Computed values

In3SbTe6 [P21/m] was studied in r²SCAN+rVV10, where its stiffness matrix element C$_{44}$ equals 18.1 GPa, its stiffness matrix element C$_{55}$ equals 8.4 GPa, its stiffness matrix element C$_{66}$ equals 5.5 GPa, its stiffness matrix element C$_{15}$ equals -6.8 GPa, its stiffness matrix element C$_{25}$ equals 1.0 GPa and its stiffness matrix element C$_{35}$ equals 0.0 GPa.

Within r2SCAN, Mg$_{2}$IrSb [P6$_{3}$/mmc] is found to have a stiffness matrix element C$_{11}$ of 196 GPa, a stiffness matrix element C$_{12}$ of 143 GPa, a stiffness matrix element C$_{13}$ of 31.9 GPa, a stiffness matrix element C$_{33}$ of 174 GPa and a stiffness matrix element C$_{44}$ of 46.1 GPa.

C$_{13}$H$_{14}$MnNO$_{3}$ [C2] was studied in r²SCAN+rVV10, where its stiffness matrix element C$_{46}$ equals 0.7 GPa.

La$_{2}$TiAu$_{3}$Al$_{4}$ [P$\bar{4}$m2] was studied in r2SCAN, where its stiffness matrix element C$_{11}$ equals 135 GPa, its stiffness matrix element C$_{12}$ equals 66.2 GPa, its stiffness matrix element C$_{13}$ equals 76.5 GPa, its stiffness matrix element C$_{33}$ equals 137 GPa, its stiffness matrix element C$_{44}$ equals 45.0 GPa and its stiffness matrix element C$_{66}$ equals 39.7 GPa.

Within r2SCAN, CaLa$_{2}$Mg$_{3}$ [P4/mmm] is found to have a stiffness matrix element C$_{11}$ of 41.1 GPa, a stiffness matrix element C$_{12}$ of 31.0 GPa, a stiffness matrix element C$_{13}$ of 23.0 GPa, a stiffness matrix element C$_{33}$ of 41.7 GPa, a stiffness matrix element C$_{44}$ of 29.0 GPa and a stiffness matrix element C$_{66}$ of 35.5 GPa.

SrCa$_{2}$Zn$_{2}$Si$_{2}$ [R$\bar{3}$m] was studied in r²SCAN+rVV10, where its stiffness matrix element C$_{11}$ equals 123 GPa, its stiffness matrix element C$_{12}$ equals 17.6 GPa, its stiffness matrix element C$_{13}$ equals 14.7 GPa, its stiffness matrix element C$_{33}$ equals 57.0 GPa, its stiffness matrix element C$_{44}$ equals 14.7 GPa and its stiffness matrix element C$_{14}$ equals 4.5 GPa.

Within r2SCAN, PtSi$_{4}$P$_{4}$ [P1] is found to have a stiffness matrix element C$_{11}$ of 170 GPa, a stiffness matrix element C$_{12}$ of 64.5 GPa, a stiffness matrix element C$_{13}$ of 81.4 GPa, a stiffness matrix element C$_{22}$ of 231 GPa, a stiffness matrix element C$_{23}$ of 53.4 GPa and a stiffness matrix element C$_{33}$ of 179 GPa.

Within r2SCAN, Sc$_{3}$Pd$_{4}$Al$_{2}$ [P$\bar{3}$m1] is found to have a stiffness matrix element C$_{11}$ of 178 GPa, a stiffness matrix element C$_{12}$ of 104 GPa, a stiffness matrix element C$_{13}$ of 71.8 GPa, a stiffness matrix element C$_{33}$ of 206 GPa, a stiffness matrix element C$_{44}$ of 29.4 GPa and a stiffness matrix element C$_{14}$ of -8.6 GPa.